Calculated properties

CNb2Sn MAX phase, neutral missing Nb atom, 32-atom cell / SCAN / N(E) within ~0.4 eV of EF 0.490 states/eV per atom
CrTiS4 (Cmmm), neutral Ti vacancy, 24-atom cell / revPBE / N(E) within ~0.4 eV of EF 0.600 states/eV per atom / spin polarization near the Fermi level 52.01 % / total spin moment per cell 5.17 Bohr magnetons / maximum site-projected spin moment 2.117 Bohr magnetons
InGaAlSb3 (P3m1), (11-20) surface, 8.9 Å film / LDA / conduction band minimum below the vacuum level 4.20 eV
C2NbSi (#186), Sb on the Nb site, 1 in 8 / LDA / N(E) within ~0.4 eV of EF 0.412 states/eV per atom
MoSeTe (#11) / LDA (remark: doubtful: it includes the strain energy of another functional's geometry) / formation energy from the elements -0.48 eV per atom
AlAs4GaIn2 (#160), neutral Ga on the As site (next to 1 Al and 3 In), 32-atom cell / r²SCAN / calculated energy gap between occupied and unoccupied states 0.000 eV
Mg3O4Zn (#221) / PBEsol / alloy formation enthalpy from the Fm-3m parent compounds ZnO and MgO -5.593 meV atom⁻¹
CsFeSe2 (#71), neutral missing Se atom (2-fold site), 32-atom cell / LDA / N(E) within ~0.4 eV of EF 0.715 states/eV per atom / total spin moment per cell 24.5 Bohr magnetons / maximum site-projected spin moment 3.045 Bohr magnetons